## one Cl atom replacing one O atom in amorphous In-Ga oxide (In:Ga atomic ratio 2:1), at an O site originally bonded to Ga at 1.86 Å, Ga at 1.94 Å, In at 2.26 Å, Fermi level at the conduction band minimum, against ½Cl2 and ½O2
DD-PBE0 results
remark: a learned potential made the glass; not checked against measurements; one site in one model
energy of formation for charge state +1: 1.96 eV